- cubic ordered In₀.₂₅Al₀.₇₅P (space group P4̄3m), substitutional palladium impurity at the aluminum site, chemically ordered alloy: r²SCAN with HSE06 band edges (remark: such peaks were too low in GaN) emission peak if radiative (electron capture at charge 0) 1.04 eV
- Aurivillius-phase SrBi2Ta2O9 (space group Cmc21), interstitial F: r²SCAN with HSE06 band edges (remark: a lower state may be missing; such peaks were too low in GaN) emission peak if radiative (electron capture at charge 0) 0.92 eV
- cubic ordered Mg₀.₁₂₅Zn₀.₈₇₅Se (space group F4̄3m), substitutional phosphorus impurity at the magnesium site, chemically ordered alloy: r²SCAN with HSE06 band edges (remark: such peaks were too low in GaN) emission peak if radiative (hole capture at charge 0) 0.83 eV
- HfZrO4 (space group P-1), Zn on Hf's site, an ordered alloy: r²SCAN with HSE06 band edges + a polaron self-interaction correction (remark: a charge may not be stable; such peaks were too low in GaN) emission peak if radiative (electron capture at charge -1) 3.02 eV
- cubic ordered Ga₀.₂₅Al₀.₇₅P (space group P4̄3m), substitutional copper impurity at the gallium site, chemically ordered alloy: r²SCAN with HSE06 band edges (remark: such peaks were too low in GaN; this method missed its lab check on levels) emission peak if radiative (hole capture at charge -2) 1.14 eV
- rhombohedral lanthanum aluminum oxide, interstitial copper: r²SCAN with HSE06 band edges (remark: a lower state may be missing; such peaks were too low in GaN) emission peak if radiative (electron capture at charge +2) 1.83 eV
- MgZnSe2 (space group P-4m2), Rh on Mg's site, an ordered alloy: r²SCAN+rVV10 with HSE06 band edges (remark: such peaks were too low in GaN) emission peak if radiative (electron capture at charge +1) 1.81 eV
- alpha-tellurium(IV) oxide (space group P4₁2₁2), substitutional palladium impurity at the tellurium site: r²SCAN with HSE06 band edges (remark: such peaks were too low in GaN) emission peak if radiative (electron capture at charge -1) 1.60 eV
- monoclinic Al₇BN₈ (space group Cm), interstitial arsenic, chemically ordered alloy: r²SCAN with HSE06 band edges (remark: a lower state may be missing; an unsure finite-size correction; such peaks were too low in GaN) emission peak if radiative (electron capture at charge +3) 1.25 eV
- ferroelectric LN, substitutional rhenium impurity at the niobium site: r²SCAN with HSE06 band edges (remark: a charge may not be stable; such peaks were too low in GaN) emission peak if radiative (hole capture at charge +1) 2.14 eV
- cubic ordered Mg₀.₇₅Cd₀.₂₅Te (space group P4̄3m), substitutional tin impurity at the magnesium site, chemically ordered alloy: r²SCAN+rVV10 with HSE06 band edges (remark: such peaks were too low in GaN) emission peak if radiative (electron capture at charge +1) 1.05 eV
- cubic zinc(II) sulfide, interstitial boron: r²SCAN with HSE06 band edges (remark: a lower state may be missing; an unsure finite-size correction; such peaks were too low in GaN) emission peak if radiative (electron capture at charge +3) 1.31 eV